Computed values

Formula; System; Functional; Remark; Result
Si–O bond-breaking reaction of the OH⁻ anion with the hafnium silicate cluster Si(OH)₃-OHf(OH)₃ in water; 3 further explicit waters, etchant at 1 mol/L, associative path; LC-ωPBE-D3(BJ)/SMD//B3LYP-D4; "this method missed its lab check; in ωB97M-V/SMD it lies below a neighboring minimum, so is no barrier from that side; includes the metal's uptake of water; the metal may hold too few waters; forms with a further bridge, which can be much lower, were left out"; ΔG of TS2 vs. separated reactants (H transfer, 25 °C) -14.5 kJ mol⁻¹
aqueous cleavage of the B-O bond of B(OH)2-OPO(OH)2 (a cluster model of borophosphosilicate glass) by water (helped by H3PO4); 3 further explicit waters, etchant at 1 mol/L, associative path; ωB97M-V/C-PCM//B3LYP-D4; "this method missed its lab check; in ωB97M-V/SMD it lies below a neighboring minimum, so is no barrier from that side"; ΔG of TS2 vs. separated reactants (H transfer, 25 °C) 2.9 kJ mol⁻¹
Si-N bond breaking by acid hydrolysis (H₃O⁺ in water, Si3N4 cluster model Si(OH)₃-NHSiH₃); 3 further explicit waters, etchant at 1 mol/L, associative path; ωB97M-V/SMD//B3LYP-D4; "this method missed its lab check; in ωB97M-V/SMD it lies below a neighboring minimum, so is no barrier from that side"; ΔG of TS2 vs. separated reactants (H transfer, 25 °C) 29.9 kJ mol⁻¹
Si–O scission (cluster: Si(OSiH₃)₂(CH₃)-OSiH₃, model for: low-k OSG, etchant: HF, solvent: water); 3 further explicit waters, etchant at 1 mol/L, associative path; ωB97M-V/SMD//B3LYP-D4; "this method missed its lab check; in ωB97M-V/SMD it lies below a neighboring minimum, so is no barrier from that side"; ΔG‡ of the second TS (Si–O scission with H transfer, 25 °C) measured from the separated reactants 61.3 kJ mol⁻¹
In–O bond cleavage in In(OH)F(H₂O)-OIn(OH)₂(H₂O) (a cluster model of In₂O₃) by H₂O₂ in aqueous solution with the reagent's O–O bond left intact; 3 further explicit waters, etchant at 1 mol/L, a path on which the metal first binds the new group; r2SCAN-D4/SMD//B3LYP-D4; "this method missed its lab check; in ωB97M-V/SMD it lies below a neighboring minimum, so is no barrier from that side; includes the metal's uptake of water; the metal may hold too few waters; forms with a further bridge, which can be much lower, were left out"; ΔG of TS2 vs. separated reactants (H transfer, 25 °C) -57.0 kJ mol⁻¹
B-N bond breaking by acid hydrolysis (H₃O⁺, aqueous) in the B(OH)₂-NHSiH₃ cluster model of SiBN; 3 further explicit waters, etchant at 1 mol/L, associative path; LC-ωPBE-D3(BJ)/SMD//B3LYP-D4; "this method missed its lab check; in ωB97M-V/SMD it lies below a neighboring minimum, so is no barrier from that side"; ΔG of TS2 vs. separated reactants (H transfer, 25 °C) 20.8 kJ mol⁻¹
oxidation of the SiGe model compound Si(GeH₃)₂(SiH₃)–H at the Si–H bond with HO₂⁻ in aqueous solution; 3 further explicit waters, etchant at 1 mol/L, multistep oxidation; ωB97M-V/SMD//B3LYP-D4; "this method missed its lab check; probably too high, as this functional overestimates saddles with a long O-O bond"; ΔG(TS2) vs. separated reactants (H–O forming, Si–H and O–O breaking, 25 °C) 96.0 kJ mol⁻¹
the aqueous oxidation of the Si-H bond of Si(AsH2)(SiH3)(OH)-H (a cluster model of silicon with arsenic) by HO2⁻; 3 further explicit waters, etchant at 1 mol/L, multistep oxidation; ωB97M-V/SMD//B3LYP-D4; "this method missed its lab check; probably too high, as this functional overestimates saddles with a long O-O bond"; ΔG(TS2) vs. separated reactants (H–O forming, Si–H and O–O breaking, 25 °C) 64.1 kJ mol⁻¹
the aqueous cleavage of the Si-N bond of Si(CH3)(OH)2-NHSiH3 (a cluster model of SiCN) by HF2⁻; 3 further explicit waters, etchant at 1 mol/L, associative path; r2SCAN-D4/SMD//B3LYP-D4; "this method missed its lab check; in ωB97M-V/SMD it lies below a neighboring minimum, so is no barrier from that side"; G_rel(TS2) at 25 °C (Si–N bond rupture, isolated reactants = 0) 7.7 kJ mol⁻¹
HCl attack on the germanium model cluster Ge(GeH₃)(OH)₂-GeH₃ with Ge–Ge bond rupture in aqueous solution; 3 further explicit waters, etchant at 1 mol/L, its parts already together, direct path with no adduct; ωB97M-V/SMD//B3LYP-D4; "this method missed its lab check; in ωB97M-V/SMD it lies below a neighboring minimum, so is no barrier from that side"; Gibbs free energy change from the isolated reactants to the second transition state (involving 2 H transfers) at 25 °C 116.8 kJ mol⁻¹
silicon–hydrogen bond scission in SiHF₂-H on reaction with HF₂⁻ under aqueous conditions; 3 further explicit waters, etchant at 1 mol/L, associative path; PBE0-D3(BJ)/SMD//B3LYP-D4; "this method missed its lab check; in ωB97M-V/SMD it lies below a neighboring minimum, so is no barrier from that side"; free energy of the second transition state (Si–F bond formation and hydrogen transfer) with respect to the isolated reactants at 25 °C 22.8 kJ mol⁻¹
attack of H₃PO₄ on Si(OH)₃-OGa(OH)₂(H₂O) (a cluster representing gallium silicate) that breaks the Si–O bond in water; 3 further explicit waters, etchant at 1 mol/L, associative path; r2SCAN-D4/SMD//B3LYP-D4; "this method missed its lab check; in ωB97M-V/SMD it lies below a neighboring minimum, so is no barrier from that side; includes the metal's uptake of water; the metal may hold too few waters; forms with a further bridge, which can be much lower, were left out"; G_rel(TS2) at 25 °C (Si–O bond rupture, isolated reactants = 0) 21.9 kJ mol⁻¹
the aqueous cleavage of the Si-O bond of SiH2(OH)-OSiH3 (a cluster model of hydrogen silsesquioxane) by HF2⁻; 3 further explicit waters, etchant at 1 mol/L, associative path; r2SCAN-D4/SMD//B3LYP-D4; "this method missed its lab check; no saddle was found, so a constrained structure stands in for it"; ΔG‡ of the second TS (Si–O scission with H transfer, 25 °C) measured from the separated reactants 35.3 kJ mol⁻¹
Si–O scission (cluster: Si(CH₃)₂(OH)-OH, model for: low-k OSG, etchant: HF, solvent: water); 3 further explicit waters, etchant at 1 mol/L, associative path; ωB97M-V/SMD//B3LYP-D4; "this method missed its lab check; in ωB97M-V/SMD it lies below a neighboring minimum, so is no barrier from that side"; ΔG‡ of TS2 (Si–O scission with 2 H transfers, 25 °C) measured from the separated reactants 79.2 kJ mol⁻¹
hydrolytic Si–N scission by liquid H2O in a Si(NH₂)₂(OH)-NHSiH₃ cluster representing silicon nitride; 3 further explicit waters, in pure water, associative path; ωB97M-V/C-PCM//B3LYP-D4; "this method missed its lab check; in ωB97M-V/SMD it lies below a neighboring minimum, so is no barrier from that side"; "Gibbs free energy change from the isolated reactants to the second transition state (involving 2 H transfers) at 25 °C 64.1 kJ mol⁻¹; Gibbs free energy of the fourth transition state (H transfer) relative to the separated reactants at 25 °C 33.4 kJ mol⁻¹"
F⁻-induced scission of the Si-Cl bond of the halogen-etched Si model cluster SiH(SiH₃)₂-Cl in water; 3 further explicit waters, etchant at 1 mol/L, associative path; ωB97M-V/C-PCM//B3LYP-D4; "this method missed its lab check; no saddle was found, so a constrained structure stands in for it"; G_rel(TS2) at 25 °C (Si–Cl bond rupture, isolated reactants = 0) -16.2 kJ mol⁻¹
wet-etch step in which aqueous HF breaks the Si-O bond of SiH(OH)₂-OSiH₃ (a cluster representing HSQ); 3 further explicit waters, etchant at 1 mol/L, associative path; PBE0-D3(BJ)/SMD//B3LYP-D4; "this method missed its lab check; in ωB97M-V/SMD it lies below a neighboring minimum, so is no barrier from that side"; "ΔG of TS2 vs. separated reactants (H transfer, 25 °C) 37.5 kJ mol⁻¹; Gibbs free energy of TS3 (Si-O bond cleavage) relative to the separated reactants at 25 °C 38.5 kJ mol⁻¹"
breaking of the Si-N bond in a cluster model of SiCN, Si(NH₂)₃-N(CH₃)SiH₃, on reaction with HF in the aqueous phase; 3 further explicit waters, etchant at 1 mol/L, associative path; LC-ωPBE-D3(BJ)/SMD//B3LYP-D4; "this method missed its lab check; in ωB97M-V/SMD it lies below a neighboring minimum, so is no barrier from that side"; ΔG of TS2 vs. separated reactants (H transfer, 25 °C) -8.8 kJ mol⁻¹
the aqueous cleavage of the Si-Si bond of SiH2(OH)-SiH(SiH3)2 (a cluster model of silicon) by F⁻; 3 further explicit waters, etchant at 1 mol/L, associative path; ωB97M-V/SMD//B3LYP-D4; "this method missed its lab check; in ωB97M-V/SMD it lies below a neighboring minimum, so is no barrier from that side"; free energy of the second transition state (Si–Si bond breaking) with respect to the isolated reactants at 25 °C 27.6 kJ mol⁻¹
the aqueous cleavage of the Si-O bond of Si(OSiH3)(OH)2-OSiH3 (a cluster model of SiO2) by two HF; 3 further explicit waters, etchant at 1 mol/L, its parts already together, associative path; ωB97M-V/SMD//B3LYP-D4; "this method missed its lab check; in ωB97M-V/SMD it lies below a neighboring minimum, so is no barrier from that side"; ΔG of TS2 vs. separated reactants (H transfer, 25 °C) 42.4 kJ mol⁻¹
Ga-As bond breaking by H2O, with assistance from NH₃, in the water-solvated Ga(OH)₂(H₂O)-AsH₂ cluster model of GaAs; 3 further explicit waters, etchant at 1 mol/L, hydrolysis; ωB97M-V/SMD//B3LYP-D4; "this method missed its lab check; in ωB97M-V/SMD it lies below a neighboring minimum, so is no barrier from that side; includes the metal's uptake of water; the metal may hold too few waters"; G_rel(TS2) at 25 °C (Ga–As bond rupture, isolated reactants = 0) 32.6 kJ mol⁻¹
aqueous GeCl(OH)₂-OGeH₃ + HF + H₃O⁺ reaction (Ge–O cleavage, GeO₂ cluster model); 3 further explicit waters, etchant at 1 mol/L, its parts already together, associative path; r2SCAN-D4/SMD//B3LYP-D4; "this method missed its lab check; in ωB97M-V/SMD it lies below a neighboring minimum, so is no barrier from that side"; ΔG of TS2 vs. separated reactants (H transfer, 25 °C) 10.3 kJ mol⁻¹
aqueous cleavage of the B-O bond of B(OH)2-OSi(OH)3 (a cluster model of borosilicate glass) by HF with acetic acid; 3 further explicit waters, etchant at 1 mol/L, its parts already together, associative path; r2SCAN-D4/SMD//B3LYP-D4; "this method missed its lab check; in ωB97M-V/SMD it lies below a neighboring minimum, so is no barrier from that side"; ΔG of TS2 vs. separated reactants (H transfer, 25 °C) 12.0 kJ mol⁻¹
aqueous cleavage of the Si-O bond of Si(OH)3-OH by HF2⁻ with NH4⁺; 3 further explicit waters, etchant at 1 mol/L, its parts already together, associative path; LC-ωPBE-D3(BJ)/SMD//B3LYP-D4; "this method missed its lab check; in ωB97M-V/SMD it lies below a neighboring minimum, so is no barrier from that side"; ΔG of TS2 vs. separated reactants (H transfer, 25 °C) 36.7 kJ mol⁻¹